First-principles data

* PbxCd1−xSe (x = 0.743) (space group Fm-3m), random solid solution: r²SCAN+rVV10 heat of formation -0.7 eV/atom
* ScxMn1−xS (x = 0.25) (space group Fm-3m), random solid solution: r2SCAN meta-GGA heat of formation -1.3 eV/atom
* BaxSr1−xMoO4 (x = 0.65) (space group I4_1/a), random solid solution: r2SCAN meta-GGA heat of formation -2.8 eV/atom
* orthorhombic Pd2Sb (space group Cmc2_1): r2SCAN meta-GGA heat of formation -0.4 eV/atom
* trigonal Bi4As2Se3 (space group P-3m1): r²SCAN+rVV10 heat of formation -0.2 eV/atom
* VxIr1−xO2 (x = 0.5) (space group P4_2/mnm), random solid solution: r²SCAN+U heat of formation -1.7 eV/atom
* In2Te5(I) (space group Cc): r²SCAN+rVV10 heat of formation -0.3 eV/atom [expt.: In2Te5 (phase not stated): formation enthalpy -175.3 kJ/mol (298.15 K)]
* AuxPt1−xAl2 (x = 0.476) (space group Fm-3m), random solid solution: r2SCAN meta-GGA heat of formation -0.7 eV/atom
* tetragonal LaPt2B2C (space group I4/mmm): r2SCAN meta-GGA heat of formation -0.7 eV/atom
* Cu2ZnSiSe0.417S3.583 (space group Pmn2_1), random solid solution: r2SCAN meta-GGA heat of formation -0.7 eV/atom
* monoclinic HgGeBr4 (space group C2/m): r²SCAN+rVV10 heat of formation -0.5 eV/atom
* ScxZr1−xN (x = 0.733) (space group Fm-3m), random solid solution: r2SCAN meta-GGA (remark: Its Zr was calculated without spin, though such an ion may have a moment. In our three tests the state with spin was the lower, so these values may be a wrong state's) heat of formation -2.2 eV/atom